Formula & Space group & System & Functional & Remark & Result \\
\hline
gas-phase reaction TaCl4(OiPr) → TaCl3(OiPr) + Cl & - & - & r2SCAN-D4//PBE0-D3(BJ) & - & ΔH_diss(298 K) of the bond 389.0 kJ mol⁻¹ \\
detachment of acac from SiH3 in SiH3OC(CH3)(CHC(CH3)(O))* on Ru(10-15), with both fragments remaining adsorbed & - & acac: acetylacetonate & harmonic transition-state theory on RPBE//rev-vdW-DF2 & it probably has a faster way to split; only an estimate, as no saddle converged; a reactant or product has no intact minimum & log10 of the reverse rate constant in s⁻¹ at 300 °C, per site at unit coverages -13.9 \\
CH3CH2SH on pristine In0.5Ga0.5As(110) & - & molecular adsorption, coverage 0.69 nm⁻² & RPBE-D3//r2SCAN+rVV10 & the same calculation in r2SCAN+rVV10 missed its lab check; the alloy is an ordered stand-in & E_slab+ads − E_slab − E_ads,free -0.85 eV \\
layered hexagonal GaN alloyed with Y (33.3% of the cation sublattice), flat layers imposed & - & wz (0001) in-plane lattice, ε∥ = -1%, 1 SQS, Ga32Y16N48 & r2SCAN+rVV10 & not checked against measurements & a-axis lattice constant 3.364 Å; cell length c 5.344 Å \\
polar orthorhombic (Pca21) HfO2 with Te on 3.12% of the cation sites & - & stress-free, one quasi-random Hf31TeO64 cell, single domain, axis 1 the long one and 3 along the polarization as counted from fluorite & DFT (r2SCAN) & not checked against measurements & elastic tensor component C44 96 GPa; elastic tensor component C55 93 GPa; elastic tensor component C66 132 GPa \\
orthorhombic tantalum(V) nitride & - & P at the Ta position, occupying 8f with 6 N neighbours at an average 2.09 Å & DD-RSH-CAM & this charge state isn't settled & nearest-neighbour P–N distance, charge state +4 1.61 Å; displacement of P from the lattice site in charge state +4 0.73 Å; nearest-neighbour P–N distance, charge state +3 1.61 Å; displacement of P from the lattice site in charge state +3 0.63 Å; nearest-neighbour P–N distance, charge state 0 1.65 Å; displacement of P from the lattice site in charge state 0 0.29 Å \\
a 2-atom Ru cluster on bare NiAl(110) & - & lowest flat-lying form & r2SCAN+rVV10 & - & shortest intracluster Ru–Ru distance 2.30 Å; min. distance to a surface nickel atom 2.41 Å; Σq_Bader over the cluster atoms -1.57 e; Hirshfeld-partitioned net spin moment on the supported cluster 2.2 μ_B; E_adh (vs. isolated cluster at its as-adsorbed geometry, positive if bound) 6.59 eV \\
gaseous Ru(EtCp)Me(CO)2 & - & name: dicarbonyl(ethylcyclopentadienyl)(methyl)ruthenium & PBE0-D3(BJ)//ωB97X-D3(BJ) & not checked against measurements & vertical ionization potential 8.03 eV; first adiabatic ionization energy 7.60 eV; adiabatic electron affinity 0.16 eV; VDE of the anion 1.04 eV \\
Sc2RuIn & P4/mmm & geometry optimized at the r²SCAN level & r2SCAN + SOC + Boltzmann transport with a constant mean free path & the same calculation in r2SCAN missed its lab check & 1/(e·abs(mean RH)) at 295 K 1.23 ×10²² cm⁻³; Hall mobility per nm of mean free path at 295 K 2.77 cm² V⁻¹ s⁻¹ \\
ruthenium interstitial in amorphous LaAlO3 & - & q = -1, midgap Fermi level, mean over the most stable site in each supercell & HSE06 on r2SCAN geometries & not checked against measurements; a learned potential made the glass & solution energy relative to a free ruthenium atom -0.66 eV \\
BCl3 adsorbed on Ir(111) & - & - & RPBE//rev-vdW-DF2 & the same calculation in rev-vdW-DF2 missed its lab check & chemisorption or physisorption energy (negative if bound) 0.02 eV; reaction energy to form it from the gases HCl, BH3 and H2 -2.11 eV \\
polar orthorhombic (Pca21) Hf0.5Zr0.5O2 with V on 6.25% of the cation sites and N on 3.12% of the anion sites & - & stress-free, one quasi-random Hf15Zr15V2O62N2 cell & DFT-LDA & not checked against measurements & a-axis lattice constant 5.198 Å; cell parameter b 4.975 Å; cell length c 5.002 Å \\
amorphous In-Zn oxide (In:Zn = 1:3) & - & O atom (bonded to 1 In and 4 Zn; 3.39 Å from the defect) at interstitial H (charge +1; as a hydroxyl; nearest metals Zn at 2.5 Å, Zn at 2.5 Å, Zn at 2.5 Å, Zn at 2.6 Å and Zn at 2.7 Å) & DFT (r2SCAN) & such values missed their lab check; a learned potential made the glass & ¹⁷O quadrupolar coupling constant C_Q 2.87 MHz; asymmetry ηQ of the quadrupole coupling tensor 0.42 \\
gas-phase electron–WCl5(AsH3) collision process yielding the WCl4(AsH3)⁺ fragment ion, a neutral Cl atom and 2 free electrons & - & - & r2SCAN-D4//ωB97X-D3(BJ) & not checked against measurements & thermochemical threshold Eth(0 K) 10.37 eV \\
unsupported 8-cation-layer ZrO2 (112) slab cleaved from the tetragonal P42/nmc phase & - & 3.6 x 3.6 x 5.2 Å reference cell for hkl, uncovered surfaces & r2SCAN+rVV10 & this method missed its lab check; it may have no barrier to the lower form; only metastable & expansion (+) or contraction (−) of the 1–2 cation layer spacing relative to bulk (numbering starts at the outermost layer, both faces averaged) -22.6 %; expansion (+) or contraction (−) of the 2–3 cation layer spacing relative to bulk (numbering starts at the outermost layer, both faces averaged) 12.9 %; expansion (+) or contraction (−) of the 3–4 cation layer spacing relative to bulk (numbering starts at the outermost layer, both faces averaged) -7.0 %; expansion (+) or contraction (−) of the 4–5 cation layer spacing relative to bulk (numbering starts at the outermost layer, both faces averaged) 4.7 % \\
(101) surface of α-cristobalite SiO2 with 4.9 Q³ silanols/nm² & - & band of the O-H stretch of weakly hydrogen-bonded OH bonded to Ga and Si (one mode per cell) at the reacting site after the step O-H* + GaMe3 → O-GaMe2* + CH4, cell area 1.6 nm² & r2SCAN+rVV10 & the product may have lower forms & average bond length for the stretching mode 0.975 Å; Cartesian harmonic force constant k coupling the two atoms along their bond 44.4 eV/Å²; length of the H···O hydrogen bond 2.21 Å \\